DFT results

| compound | space group | system | method | γ<sub>surf</sub> [J/m2] |
|---|---|---|---|---|
| Ta-Zn compound Ta<sub>5</sub>Zn | Cmmm | (100) surface plane | DFT-r2SCAN | 2.53 |